Compound, Space group, System, Functional, Net spin moment of the cell [μB], Largest spin moment on one atom [μB]
strontium orthostannate, "P42/ncm, No. 138", "point defect Ag(Sr), 1 of 8 replaced", r2SCAN, 1, 0.310
2H-YCuO2, "P63/mmc, No. 194", "point defect Br(O), 1 of 16 replaced", LDA+U, 0.999, 0.188